formula, space group, theory, remark, mixing energy relative to CdSe and MgSe in the P3121 structure [meV atom⁻¹]
Cd2MgSe3, C2, MACE-MPA-0 (machine-learned potential), doubtful: a label or description may not fit the structure that was computed, 35.96